When GeSiC [Imm2] (+3% uniaxial strain along [100]) is calculated with r2SCAN, the maximum first-shell C–neighbour separation r_max is 2.047 angstrom and the average Poisson strain is -0.532 %.

When Sn2Ge4SiC [Fmm2] is calculated with r2SCAN, the maximum first-shell C–neighbour separation r_max is 2.230 angstrom.

We ran r2SCAN on Ge5C [P21] (uniaxially strained by +3% along [010]) and found that its maximum first-shell C–neighbour separation r_max is 2.149 angstrom and its average Poisson strain is -1.710 %.

We ran r2SCAN on alpha-Mg2C3 and found that its maximum first-shell C–neighbour separation r_max is 1.323 angstrom.

When C6N4 [P21/c] (P = 1 GPa) is calculated with r2SCAN+D3(BJ), the maximum first-shell C–neighbour separation r_max is 1.416 angstrom and the dilatation ΔV/V is -7.488 %.

When Si3GeC6 [Cm] (+0.75% (100) biaxial strain) is calculated with HSE06, the maximum first-shell C–neighbour separation r_max is 1.931 angstrom and the ε⊥ (normal to the (100) plane) is -0.306 %.

When SiC [Imm2] (P = 10 GPa) is calculated with r2SCAN, the maximum first-shell C–neighbour separation r_max is 1.596 angstrom and the dilatation ΔV/V is -4.360 %.

When Co2C [Pnnm] (uniaxially strained by +2.4% along [100]) is calculated with r2SCAN, the maximum first-shell C–neighbour separation r_max is 1.893 angstrom and the average Poisson strain is -0.803 %.

When NbZr2C [Cmcm] (+3% (010) biaxial strain) is calculated with PBEsol, the maximum first-shell C–neighbour separation r_max is 2.662 angstrom and the ε⊥ (normal to the (010) plane) is -2.228 %.

We ran r2SCAN on Ti6Al3C2N [Cm] (-1.2% (010) biaxial strain) and found that its maximum first-shell C–neighbour separation r_max is 2.102 angstrom and its ε⊥ (normal to the (010) plane) is 0.567 %.

When Al4CO4 [Cmc21] (+0.75% uniaxial strain along [001]) is calculated with HSE06, the maximum first-shell C–neighbour separation r_max is 1.957 angstrom and the average Poisson strain is -0.216 %.

We ran PBEsol on AgCNS [C2/c] (at 12 GPa) and found that its maximum first-shell C–neighbour separation r_max is 1.169 angstrom and its dilatation ΔV/V is -22.82 %.

We ran r2SCAN on W3VCN [Imm2] (+3% biaxial strain in the (010) plane) and found that its maximum first-shell C–neighbour separation r_max is 2.171 angstrom and its ε⊥ (normal to the (010) plane) is -1.121 %.

When CN [Pnnm] is calculated with HSE06, the maximum first-shell C–neighbour separation r_max is 1.583 angstrom.

When monoclinic Ag2CO3 (P = 10 GPa) is calculated with r2SCAN, the maximum first-shell C–neighbour separation r_max is 1.294 angstrom and the dilatation ΔV/V is -12.18 %.